Simulation summary

- fluorite-type NiSi2, -1.5% uniaxial deformation along [001]: PBE lowest optical phonon at the zone centre (negative if imaginary) 299.4 cm⁻¹
- CdMg3S4 [P-43m, No. 215], (111) plane strained biaxially by -4.5%, remaining dimensions unchanged: PBEsol lowest optical phonon at the zone centre (negative if imaginary) 54.79 cm⁻¹, mean electronic relative permittivity 4.613, long-wavelength refractive index (mean over directions) 2.148, birefringence (extraordinary less ordinary index) 0.018
- NbZr4O10 [Immm, No. 71]: SevenNet-l3i5 (machine-learned potential) lowest optical phonon at the zone centre (negative if imaginary) -159.1 cm⁻¹
- B2NP [R3m, No. 160], (0001) in-plane biaxial strain of -2%: PET-MAD-S 1.6 (machine-learned potential) lowest optical phonon at the zone centre (negative if imaginary) 307.2 cm⁻¹
- Al2AgCo2 [R-3m, No. 166]: PET-OMat-S (machine-learned potential) lowest optical phonon at the zone centre (negative if imaginary) 52.68 cm⁻¹
- BaMg2Bi2 [P-3m1], +1.2% uniaxial strain along [0001]: PET-OMat-S (machine-learned potential) lowest optical phonon at the zone centre (negative if imaginary) 46.84 cm⁻¹
- GaInO3 [R-3, No. 148], (0001) in-plane biaxial strain of -2%: PBE lowest optical phonon at the zone centre (negative if imaginary) 126.5 cm⁻¹
- YLaO3 [P3m1, No. 156], (10-10) in-plane biaxial strain of -0.5%: SevenNet-l3i5+D3(BJ) (machine-learned potential) lowest optical phonon at the zone centre (negative if imaginary) 113.5 cm⁻¹